Bi₂PbS₄ (R3̄m, no. 166), -3% biaxial strain parallel to (0001), zero out-of-plane strain by vdW-DF-C09 => calculated band gap 0.44 eV